{"compound": "InSbSeTe₂", "space_group": "R3m, No. 160", "system": "neutral Sb-site vacancy (V_Sb), 35-atom simulation cell, with respect to the elemental phases", "method": "PBE+D3(BJ)", "energy of formation [eV]": 1.74}
{"compound": "ScTaO4", "space_group": "Cmmm", "system": "neutral Sc-on-Ta antisite, under -1.6% of biaxial strain in the (001) plane ({001} on the underlying tetragonal axes), 24-atom cell", "method": "DFT-PBEsol", "mean radial displacement of the defect's first coordination shell (positive outward) [Å]": 0.089, "maximum host-atom displacement [Å]": 0.113}
{"compound": "Rb₃PtO₂", "space_group": "P4₂/mnm, No. 136", "method": "SevenNet-0+D3(BJ) (machine-learned potential)", "lowest q = 0 optical phonon frequency ν_opt (minus sign if imaginary) [cm^-1]": -59.31}
{"compound": "W3Mo2", "space_group": "C2/m", "system": "(100) surface, 19.5 Å film", "method": "DFT-PBE", "vacuum work function [eV]": 4.30}